Calculated properties

Q: What does r2SCAN with HSE06 band edges give for V_Na in hexagonal NaBaPdH3 (sodium barium palladium hydride) [P63/mmc]?
A: The unpaired electrons (charge +1) is 0.00, the unpaired electrons (charge 0) is 1 and the unpaired electrons (charge -1) is 0.00.

Q: What does r2SCAN with HSE06 band edges give for F on S's site in IrPS [P213]?
A: The unpaired electrons (charge +1) is 0.00, the unpaired electrons (charge 0) is 1 and the unpaired electrons (charge -1) is 0.00.

Q: What does r2SCAN with HSE06 band edges give for Sr_Ge in zincblende Ge0.5Si0.5 (remark: further charges may be stable)?
A: The unpaired electrons (charge 0) is 0.00, the unpaired electrons (charge -1) is 1 and the unpaired electrons (charge -2) is 0.00.

Task: estimate the r2SCAN with HSE06 band edges result for Au_Si in elemental silicon.
Answer: unpaired electrons (charge +1) 0.00, unpaired electrons (charge 0) 1 and unpaired electrons (charge -1) 0.00

Task: estimate the r2SCAN with HSE06 band edges result for K_Ba in trigonal Ag2 Ba1 Mg1 O8 V2 [P-3] (remark: further charges may be stable).
Answer: unpaired electrons (charge 0) 1 and unpaired electrons (charge -1) 0.00

Task: estimate the r2SCAN with HSE06 band edges result for F_O in lithium niobite (LiNbO2) (remark: further charges may be stable).
Answer: unpaired electrons (charge +1) 0.00, unpaired electrons (charge 0) 1 and unpaired electrons (charge -1) 0.00

Q: What does r2SCAN with HSE06 band edges give for Hf on Ta's site in monoclinic RbTaO3 [C2/m] (site 4h at 0 0.19 0.5)?
A: The unpaired electrons (charge +2) is 1, the unpaired electrons (charge +1) is 0.00, the unpaired electrons (charge 0) is 1 and the unpaired electrons (charge -1) is 0.00.

Q: What does r2SCAN+rVV10 with HSE06 band edges give for Te_Br in trigonal Br7 Nb3 S1 [P3m1] (Wyck. 3d, x/a = 0.83, y/b = 0.17, z/c = 0.73)?
A: The unpaired electrons (charge +1) is 0.00, the unpaired electrons (charge 0) is 1 and the unpaired electrons (charge -1) is 0.00.

Task: estimate the r2SCAN with HSE06 band edges result for Ca_Ti in orthorhombic Ca2TiO4 (calcium titanium oxide) [Pnma] (remark: further charges may be stable).
Answer: unpaired electrons (charge +1) 1, unpaired electrons (charge -1) 1 and unpaired electrons (charge -2) 0.00

Q: What does r2SCAN with HSE06 band edges give for F on O's site in scheelite-type SrMoO4 [I41/a]?
A: The unpaired electrons (charge +1) is 0.00 and the unpaired electrons (charge 0) is 1.

Q: What does r2SCAN+rVV10 with HSE06 band edges give for interstitial Sb in Ga4AlSb5 [R3m]?
A: The unpaired electrons (charge +1) is 0.00, the unpaired electrons (charge 0) is 1 and the unpaired electrons (charge -1) is 0.00.

Q: What does r2SCAN with HSE06 band edges give for vanadium at the Na position in orthorhombic Na3AgO2 (sodium silver oxide) [Ibam] (8g site at (0, 0.26, 0.25)) (remark: further charges may be stable)?
A: The unpaired electrons (charge +3) is 1, the unpaired electrons (charge +2) is 2, the unpaired electrons (charge 0) is 2, the unpaired electrons (charge -1) is 1 and the unpaired electrons (charge -2) is 0.00.

Task: estimate the r2SCAN with HSE06 band edges result for V_O in cubic Ba2GaNbO6 (barium gallium niobium oxide) [Fm-3m].
Answer: unpaired electrons (charge +2) 0.00, unpaired electrons (charge +1) 1, unpaired electrons (charge 0) 0.00, unpaired electrons (charge -1) 1 and unpaired electrons (charge -2) 2

Task: estimate the r2SCAN with HSE06 band edges result for Mg_Na in monoclinic sodium ditellurite [C2/c] (8f lattice site located at 0.05, 0.02, 0.41).
Answer: unpaired electrons (charge +1) 0.00, unpaired electrons (charge 0) 1 and unpaired electrons (charge -1) 0.00

Q: What does r2SCAN with HSE06 band edges give for W on La's site in β-La2WO6 [P212121] (site 4a at 0.07 0.08 0.92) (remark: further charges may be stable)?
A: The unpaired electrons (charge +3) is 0.00, the unpaired electrons (charge +1) is 2, the unpaired electrons (charge 0) is 1, the unpaired electrons (charge -2) is 1 and the unpaired electrons (charge -3) is 0.00.

Q: What does r2SCAN with HSE06 band edges give for K_Cu in orthorhombic KBi2CuS4 (potassium bismuth copper sulfide) [Cmc21]?
A: The unpaired electrons (charge +1) is 1 and the unpaired electrons (charge 0) is 0.00.

Task: estimate the r2SCAN with HSE06 band edges result for V_Zr in triclinic ordered Hf0.75Zr0.25O2 [P-1] (remark: further charges may be stable).
Answer: unpaired electrons (charge +1) 1, unpaired electrons (charge 0) 0.00, unpaired electrons (charge -3) 1 and unpaired electrons (charge -4) 0.00

Q: What does r2SCAN with HSE06 band edges give for Mg_Al in tetragonal Al4 C2 S1 Se1 [I-4]?
A: The unpaired electrons (charge 0) is 1 and the unpaired electrons (charge -1) is 0.00.

Q: What does r2SCAN with HSE06 band edges give for In_i in rhombohedral In6WO12 (indium tungsten oxide) [R-3] (remark: further charges may be stable)?
A: The unpaired electrons (charge +3) is 0.00 and the unpaired electrons (charge +2) is 1.

Q: What does r2SCAN with HSE06 band edges give for Si_V in triclinic BiZn2VO6 (bismuth zinc vanadium oxide) [P-1] (remark: further charges may be stable)?
A: The unpaired electrons (charge 0) is 1 and the unpaired electrons (charge -1) is 0.00.

Q: What does r2SCAN with HSE06 band edges give for N_i in orthorhombic In1 Mg2 N4 P1 [Pmn21]?
A: The unpaired electrons (charge +2) is 1, the unpaired electrons (charge +1) is 0.00, the unpaired electrons (charge 0) is 1 and the unpaired electrons (charge -1) is 0.00.

Task: estimate the r2SCAN with HSE06 band edges result for Mg_In in tetragonal In1 P1 S4 [I-4].
Answer: unpaired electrons (charge +1) 0.00, unpaired electrons (charge 0) 1 and unpaired electrons (charge -1) 0.00

Q: What does r2SCAN with HSE06 band edges give for Mn_Ge in chalcopyrite BeGeN2?
A: The unpaired electrons (charge +1) is 2, the unpaired electrons (charge 0) is 3, the unpaired electrons (charge -1) is 4 and the unpaired electrons (charge -2) is 5.

Task: estimate the r2SCAN with HSE06 band edges result for N_O in triclinic strontium metagermanate [P-1] (Wyckoff position 2i (0.31, 0.63, 0.67)).
Answer: unpaired electrons (charge +3) 2, unpaired electrons (charge +1) 0.00, unpaired electrons (charge 0) 1 and unpaired electrons (charge -1) 0.00